| Crystal | Space group | System | Method | Remark | Total magnetic moment per cell [μ_B] | Largest local magnetic moment (spin contribution) [μ_B] |
|---|---|---|---|---|---|---|
| cristobalite-type germanium(IV) oxide | P4₁2₁2 | neutral Ge vacancy, 24-atom supercell | r2SCAN | - | 4 | 0.857 |
| Sc₂Y₄O₉ | C2/m | neutral Sc vacancy, 30-atom supercell | PBEsol | - | 1 | 0.301 |
| GaAl2P3 | P63mc | neutral Ga vacancy, 36-atom cell | MVS | doubtful: the moment doesn't fit the electron count, so bands are partly filled on this k-mesh | 1.899 | 0.326 |
| SnAl2O4 | Ama2 | neutral Cu interstitial, 42-atom cell | LDA | - | 0.996 | 0.342 |